* pristine Ru(0001), band of the skeletal bend at C bonded to two C, O and Ru (the 4th highest in wavenumber of 4 such; one mode per cell) at the reacting site after the step Cu(acac)2 → Cu(acac)* + acac*, A_cell = 1.0 nm²: r²SCAN+rVV10 (remark: the product may have lower forms) contribution of the assigned motion to the band 42 %
* low-cristobalite SiO2(101) (single-silanol coverage: 4.9 nm⁻²), band of the symmetric In-O stretch of OH bonded to In (mixed with the bend of OH bonded to In and Si; one mode per cell) at the reacting site before the step In-O-H* + HfCl4 → In-O-HfCl3* + HCl (earlier: InMe3 binds at O-H and loses Me as CH4, then H2O replaces the grafted group's Me with OH, releasing CH4 (twice)), A_cell = 1.6 nm²: r²SCAN+rVV10 (remark: less sure, as it couples to atoms that were held) contribution of the assigned motion to the band 56 %
* a-InGaZnO4 terminated by OH at an areal density of 6.9 nm⁻², band of the scissor of SiH2 bonded to two O (mixed with the Si-O stretch of O bonded to Ga and Si; one mode per cell) at the reacting site after the step O-SiH3* + H2O → O-SiH2(OH)* + H2 (earlier: SiH3(NiPr2) binds at O-H and loses NiPr2 as HNiPr2), A_cell = 1.2 nm²: r²SCAN+rVV10 (remark: one small patch, and a learned potential made the glass; the product may have lower forms) contribution of the assigned motion to the band 57 %
* clean Si(001)-2×1, band of the symmetric Si-Cl stretch of Cl bonded to Si (mixed with the motion of the slab's own bonds; Si-Si stretch of Si bonded to two Cl and two Si; one mode per cell) at the reacting site after the step SiCl2(g) → SiCl2* (at the two atoms of one dimer (bare Si and bare Si)), 2.4 nm² cell: r²SCAN+rVV10 (remark: the product may have lower forms; less sure, as it couples to atoms that were held) contribution of the assigned motion to the band 42 %